First-principles data

orthorhombic CaCuSn in Imm2 (DFT-r2SCAN optimised structure, a_0 < c_0 < b_0) was studied in r2SCAN + Boltzmann transport with a constant mean free path (remark: this method missed its lab check; so anisotropic that a polycrystal's value can lie far from the mean), where its n_H(295 K) from the magnitude of the mean Hall coefficient equals 1.43 ×10²² cm⁻³ and its μ_H(295 K) per nm of mean free path equals 1.62 cm²/Vs.